Simulation summary

splitting of surface-bound WOCl4 into adsorbed WOCl3 and one chlorine adatom on the silicon-terminated (112) face of tetragonal WSi2 precovered with 7.2 hydrogen atoms per square nanometer, 1.24 nm² cell / rev-vdW-DF2 (remark: the layer rearranges into a higher form than its reference, and a lower one may exist; DFT didn't follow the whole path) / W-Cl separation at the saddle point for the dissociating bond: 2.36 angstrom / magnitude of the TS imaginary frequency with the slab atoms held fixed: 21 1/cm / net atomic Bader charges summed over the adsorbate in the transition state: -1.02 e / E_ZPE(TS) − E_ZPE(IS): -0.01 eV